{"compound": "α-cristobalite SiO2(101) with 4.9 single silanols per nm²", "system": "C atom (in C2H6OSSb; bonded to 2 H, O and C) of the adsorbed product of the step O-Sb(OEt)2* + H2S → O-Sb(OEt)(SH)* + EtOH (earlier: Sb(OEt)3 binds at O-H and loses OEt as EtOH), coverage 0.61 per nm²", "method": "r2SCAN ΔSCF on r2SCAN+rVV10 geometries", "remark": "not checked against measurements; the product may have lower forms; less sure, as electrons probably drifted into a level that the hole pulls down", "core-level C 1s binding-energy shift (relative to C bonded to 2 H, O and C in gaseous Sb(OEt)3) [eV]": 0.22, "final-state (screening) part of the C 1s shift (relative to C bonded to 2 H, O and C in gaseous Sb(OEt)3) [eV]": -0.50}
{"compound": "hydroxyl-covered monoclinic HfO₂(-111) with OH densities of 2.3 nm⁻² (terminal) and 2.3 nm⁻² (bridging)", "system": "C atom (bonded to H and 2 C) of intact adsorbed 2,2,6,6-tetramethyl-3,5-heptanedione (enol), surface concentration Γ = 0.57 nm⁻²", "method": "r2SCAN ΔSCF on r2SCAN+rVV10 geometries", "remark": "not checked against measurements; at best metastable, as a reacted form is lower", "core-level C 1s binding-energy shift (relative to C bonded to H and 2 C in gaseous Hthd) [eV]": 0.22, "initial-state part of the C 1s shift (relative to C bonded to H and 2 C in gaseous Hthd) [eV]": 1.18, "final-state (screening) part of the C 1s shift (relative to C bonded to H and 2 C in gaseous Hthd) [eV]": -0.96}